Computed values

When a (100) slab of U-Rh-In compound U₂Rh₂In [P4/mbm] (t_film = 11.3 Å) is calculated with MACE-MPA-0 (machine-learned potential), the surface energy per unit area is 1.48 J/m².

When an Al substitutional on Sn in Zr-Ir-Sn compound ZrIrSn [P-62c] (1 in every 12 substituted) is calculated with optB88-vdW (remark: doubtful: it includes the strain energy of another functional's geometry), the substitutional energy is -1.17 eV.

When a (110) slab of cesium indium bromide (CsInBr₃) [Fm-3m] (t_film = 16.1 Å) is calculated with HISS, the electron affinity (EA) is 4.00 eV.

We ran PBEsol on a Ni substitutional on Cu in calcium copper oxide (CaCu₂O₃) [Pmmn] (1 in every 16 substituted) (remark: doubtful: the run may have ended in a false, metastable or unconverged electronic or spin state) and found that its average DOS within approximately ±0.4 eV of the Fermi level is 0.308 states/eV per atom, its net spin magnetic moment per cell is 0.028 Bohr magnetons and its maximum atom-resolved spin moment is 0.205 Bohr magnetons.

When a P substitutional on N in titanium gallium nitride (Ti₃Ga₂N) [P4₁32] (1 in every 4 substituted) is calculated with HSE06, the substitutional energy is 1.54 eV.

When the La-Pd-Pt-Al compound La₂Pd₅Pt₃Al₆ [Pm] is calculated with SevenNet-0 (machine-learned potential), the bulk modulus is 101 GPa.

When a (100) slab of zirconium tungsten cobalt silicide (ZrWCoSi₂) [I-4m2] (t_film = 5.6 Å) is calculated with HISS (remark: doubtful: it includes the strain energy of another functional's geometry), the surface energy per unit area is 2.37 J/m².

When a Fe substitutional on Ta (site 2 of 2) in strontium tantalum oxide (SrTa₄O₁₁) [P6₃22] (1 in every 8 substituted) is calculated with r2SCAN, the net spin magnetic moment per cell is 3 Bohr magnetons and the maximum atom-resolved spin moment is 2.451 Bohr magnetons.

When a (010) slab of Ni-Cu-Al compound NiCu₂Al₂ [Cm] (t_film = 3.5 Å) is calculated with HSE06, the calculated VBM–CBM gap is 0.00 eV.

When a neutral Bi vacancy (site 2 of 3) in Bi3SbSTe5 [Cm] (30-atom cell, from the pure elements) is calculated with SevenNet-0+D3(BJ) (machine-learned potential), the formation energy E_f is 1.67 eV.

We ran HSE06 on tin ditelluride(110) [Pa-3] (t_film = 7.9 Å) (remark: doubtful: the cells may differ in a second way, such as a distortion that only some of them made, so their differences needn't come from the stated change) and found that its calculated VBM–CBM gap is 0.29 eV.

We ran OFR2 on a Hf substitutional on Nb in niobium palladium silicide (Nb₂PdSi₂) [P4/mbm] (1 in every 12 substituted) (remark: doubtful: it includes the strain energy of another functional's geometry) and found that its substitutional energy is -0.57 eV.